DFT results

Compound, Case, Functional, Remark, "Log10 of the net rate per site in s⁻¹, ignoring competing reactions (150 °C)", "Log10 of the net rate per site in s⁻¹, ignoring competing reactions (250 °C)", "Log10 of the net rate per site in s⁻¹, ignoring competing reactions (350 °C)", "Log10 of the net rate per site in s⁻¹, ignoring competing reactions (450 °C)"
a-SiO2 with a surface OH coverage of 4.1 per nm², "reaction OH* + nPrCOOH → C4H7O2* + H2O (nPrCOOH = butanoic acid), 1.45 nm² cell, gas at 10 Pa", transition-state theory on optB88-vdW//r2SCAN+rVV10, r2SCAN+rVV10 missed its lab check on sticking probabilities; one patch of a glass that a learned potential made; the slab has a lower form, 0.0, 1.5, 1.0, 0.7